Simulation summary

TiGeO4 [Pmn21, #31] | DFT-PBE | theoretical direct gap Eg,dir: 1.534 eV
MnFe2CoNi8 [Pmm2, #25], (010) biaxial strain, ε = +1.6% | DFT-PBE | N(E) within ~0.4 eV of EF: 0.863 states/eV per atom | spin polarisation in the vicinity of the Fermi level: -41.45 % | maximum spin magnetic moment on a single atom: 3.324 μ_B | strain energy: 4.447 meV/atom | mean in-plane stress σ∥ (positive = tensile): 3.722 GPa
Sc2InN3 [Immm, #71], -3% strain along the [010] axis, no transverse cell relaxation | DFT-PBE (remark: doubtful) | hole effective mass (harmonic mean over directions): 0.502 m_e | strain energy: 12.13 meV/atom
CoVS2Br2, 2D slab | RPBE | maximum spin magnetic moment on a single atom: 1.650 μ_B